[SevenNet-0+D3(BJ) (machine-learned potential)] Li2GaAlO4 [C2221], -1% biaxial strain in the (001) plane: V/N = 11 Å^3/atom
[r²SCAN] TiWS3Se [P3m1] (remark: doubtful: it includes the strain energy of another functional's geometry): heat of formation = -1.0 eV/atom
[TPSS] cubic BaTiO3 [Pm-3m], -1.2% uniaxial strain along [110] (remark: doubtful: the result may have an error that comes from the set-up or the analysis): average electron effective mass = 0.60 m_e [measured: BaTiO3 (P4mm): electron mass 6.5 m_e (n-type)]
[MACE-MPA-0 (machine-learned potential)] Ti12Cd2TlSn [P-6m2]: bulk modulus B0 = 110 GPa